| formula | space group | case | theory | remark | smallest-magnitude principal value of the ¹¹B hyperfine tensor [MHz] | intermediate-magnitude principal value of the ¹¹B hyperfine tensor [MHz] | ¹¹B hyperfine tensor eigenvalue of largest magnitude [MHz] | core-polarization correction to the ¹¹B Fermi-contact hyperfine coupling [MHz] |
|---|---|---|---|---|---|---|---|---|
| hexagonal BN | - | C–N defect pair (C_B–N_B), at the measured lattice, charge 0, spin 1/2, about C1 symmetry, nucleus: B with 3 N at 1.45 to 1.47 Å, 2.49 Å from the atom with the most spin | HSE06 | in a test radical the isotropic part was over 25% off the all-electron value | 8.72 | 11.0 | 16.8 | -2.61 |
| HfSiO4 | I41/amd | B on Si's site next to Ti on Hf's site, charge 0, spin 1/2, about Cs symmetry, nucleus: B with 3 O at 1.40 Å, part of the defect, 2.27 Å from the atom with the most spin | HSE06 | a lower, rearranged state exists; in a test radical the isotropic part was over 25% off the all-electron value | -1.80 | -2.10 | 2.87 | 0.12 |